Computed values

Calculations on strontium platinum oxide (Sr$_{3}$Pt$_{2}$O$_{7}$) [Cmc2$_{1}$] (elements: metals) with r2SCAN yield an energy of the cheapest swap of two unlike atoms of 3.82 eV.
Calculations on P2 Si2 W1 [P6$_{3}$/mmc] (elements: metals) with r2SCAN yield an energy of the cheapest swap of two unlike atoms of 5.34 eV.
With r2SCAN, we obtain for lanthanum bismuth oxide (La$_{3}$BiO$_{3}$) [Pnnm] (elements: metals) an energy of the cheapest swap of two unlike atoms of 4.96 eV.
Calculations on Ag1 As1 O1 Th1 [I4/mmm] with r2SCAN yield an energy of the cheapest swap of two unlike atoms of 1.32 eV.
With r2SCAN, we obtain for Heusler Ru$_{2}$NbGa (elements: metals) an energy of the cheapest swap of two unlike atoms of 1.40 eV.
Calculations on OsSbS [Pbca] (elements: metals) with r2SCAN+rVV10 yield an energy of the cheapest swap of two unlike atoms of 5.50 eV.
Calculations on BaAg2TiS4 [I222] (elements: metals) with r2SCAN yield an energy of the cheapest swap of two unlike atoms of 1.01 eV.
With r2SCAN, we obtain for intermetallic LuNi$_{4}$ [P3$_{1}$12] an energy of the cheapest swap of two unlike atoms of 2.09 eV.
With r2SCAN+rVV10, we obtain for OsTeS [P213] (elements: metals) an energy of the cheapest swap of two unlike atoms of 4.42 eV.
Calculations on Mn3Ir5 [Cmmm] with r2SCAN yield an energy of the cheapest swap of two unlike atoms of -0.07 eV.
Calculations on intermetallic Y$_{3}$Ni [Cmcm] (elements: metals) with r2SCAN yield an energy of the cheapest swap of two unlike atoms of 3.73 eV.
With r2SCAN+rVV10, we obtain for InTe (indium(II) telluride) [R3m] (elements: metals) an energy of the cheapest swap of two unlike atoms of 2.99 eV.
With r2SCAN, we obtain for Co2ZrGe [Pnma] an energy of the cheapest swap of two unlike atoms of 1.21 eV.
Calculations on strontium copper oxide (SrCu$_{2}$O$_{4}$) [I4$_{1}$/a] (elements: metals) with r2SCAN yield an energy of the cheapest swap of two unlike atoms of 5.10 eV.
Calculations on B33 ZrNi [Cmcm] (elements: metals) with r2SCAN yield an energy of the cheapest swap of two unlike atoms of 3.01 eV.
With r2SCAN, we obtain for L12 FePd$_{3}$ [Pm-3m] (elements: metals) an energy of the cheapest swap of two unlike atoms of 0.27 eV.
Calculations on intermetallic NiSn [P6$_{3}$/mmc] (elements: metals) with r2SCAN (remark: another defect is cheaper) yield an energy of the cheapest swap of two unlike atoms of 3.66 eV.
Calculations on β-yttrium trialuminide (elements: metals) with r2SCAN yield an energy of the cheapest swap of two unlike atoms of 3.24 eV.
Calculations on Fe2 Ge1 O7 Ra2 [P2$_{1}$] (elements: metals) with r2SCAN+U yield an energy of the cheapest swap of two unlike atoms of 0.12 eV.
Calculations on NaNbTe2 (sodium niobium telluride) [#11] with r2SCAN+rVV10 yield an energy of the cheapest swap of two unlike atoms of 3.25 eV.
Calculations on N2 Te1 Zr2 [P6$_{3}$/mmc] (elements: metals) with r2SCAN yield an energy of the cheapest swap of two unlike atoms of 9.50 eV.
Calculations on chalcopyrite magnesium silicon diphosphide (elements: metals) with r2SCAN yield an energy of the cheapest swap of two unlike atoms of 2.09 eV.
Calculations on NiFe$_{2}$O$_{4}$ (NFO) [Imma] with r2SCAN yield an energy of the cheapest swap of two unlike atoms of -0.06 eV.
With r2SCAN, we obtain for iron aluminum nitride (Fe$_{2}$Al$_{2}$N) [P-4m2] (elements: metals) an energy of the cheapest swap of two unlike atoms of 1.20 eV.